First-principles data

formula  space group  system  theory  electronic permittivity, as AMSET was given it
SnAl₄Sb₂Se  #121  -  perturbation theory (r2SCAN)  10.7
zincblende MgTe  -  -  perturbation theory (r2SCAN)  5.0
chalcopyrite MgGeP₂  -  -  perturbation theory (r2SCAN)  8.4
cubic perovskite ZrBaO₃  -  -  perturbation theory (r2SCAN)  4.5
Cu2Cd3(PO4)4  P1  -  perturbation theory (r2SCAN+U)  4.5
CdBeSe2  I-42d  temperature: 600, bands: hse06, carriers: electrons, doping: 19  perturbation theory (r2SCAN)  6.1
Ca₃BN₃  #123  -  perturbation theory (r2SCAN)  4.9
BiSbTe3  P2/m  -  perturbation theory (r2SCAN)  29.4
AlThSbO6  P312  -  perturbation theory (r2SCAN)  3.7
LaCN₂F  #63  -  perturbation theory (r2SCAN)  4.0
SnPbO₃  #148  -  perturbation theory (r2SCAN)  4.5
SnTe  #62  temperature: 600, bands: hse06, carriers: electrons, doping: 19  perturbation theory (r2SCAN)  20.2
Hg₂GeSiP₄  #82  -  perturbation theory (r2SCAN)  13.1
AlGaCu₂SeS₃  #1  -  perturbation theory (r2SCAN)  7.0
HfCuRbSe₃  #11  -  perturbation theory (r2SCAN)  6.6
VCuO₄  #74  -  perturbation theory (r2SCAN+U)  8.4